{"formula": "wurtzite GaN with La on 16.7% of the cation sites", "case": "(0001) film at -2% biaxial strain, one quasi-random Ga40La8N48 cell, lowest unconstrained path found for polarization reversal in 48 formula units", "xc": "HSE06 on r2SCAN+rVV10 geometries", "theoretical bandgap energy (at the transition state) [eV]": 2.43}
{"formula": "surface reaction Si2H6(ads) + F(ads) → SiH3SiH2(ads) + HF(ads) on Ir(111) bearing 7.8 preadsorbed F per nm²", "case": "simulation cell of 1.03 nm² in the surface plane", "xc": "harmonic transition-state theory on RPBE//rev-vdW-DF2", "remark": "an adsorbed state may be short-lived; only a state on top of the layer, and a chemisorbed one may have been missed; it may split as it lands; only an estimate, as no saddle converged; may be too fast, as any rise to the separated fragments isn't counted; a reactant or product has no intact minimum", "log10 of the forward reaction rate per site in s⁻¹ at unit coverages and 200 °C": 11.3, "log10 of the forward reaction rate per site in s⁻¹ at unit coverages and 300 °C": 11.3, "log10 of the forward reaction rate per site in s⁻¹ at unit coverages and 400 °C": 11.3}
{"formula": "loss of Cl⁻ from gaseous SiH2Cl2⁻ to give SiH2Cl", "xc": "ωB97M-V//ωB97X-D3(BJ)", "remark": "not checked against measurements", "reaction energy for dissociation at 0 K [eV]": 1.44}
{"formula": "aqueous conversion of [CrCl(OH)3(H2O)2]⁻ (octahedral, quartet) to [CrCl(OH)3(H2O)]⁻ (square pyramidal, quartet)", "case": "water gained or lost referenced to the liquid", "xc": "ωB97M-V/SMD//B3LYP-D4 with no outer waters", "remark": "not checked against measurements", "ΔG°(25 °C) [kJ mol⁻¹]": 18.0}